| crystal | case | theory | remark | favored charge state with the Fermi energy at the 4H-SiC VBM [e] | most stable charge state when E_F lies at the CBM of 4H-SiC [e] |
|---|---|---|---|---|---|
| Si on C's site near the interface of nitrided SiO2 on the polar faces of 4H-SiC | 0.7 Å into the 4H-SiC from interface 1, the Si face, (0001), of 4H-SiC against nitrided SiO2, at a site bonded to 4 Si | r2SCAN meta-GGA | one site in one model; shallow levels aren't counted; includes a wider rearrangement of the stack | 1 | 0.00 |